- amorphous InGaZnO4 surface with OH at an areal density of 6.9 nm⁻², surface Ga atom (bonded to 5 O; 4.3 Å below the adsorbate-free surface's top heavy atom) beside intact adsorbed SiF4, coverage 0.86 per nm²: r2SCAN ΔSCF on r2SCAN+rVV10 geometries (remark: its lab check passed, but had no case like this; one small patch, and a learned potential made the glass; the surface is metastable, as it has a lower form; its calibration, in a metal, may not carry over; a bond of the surface opens) binding energy Eb of the gallium 2p3/2 level with respect to the vacuum level of the surface without adsorbates (calibrated to one measured line) 1121.94 eV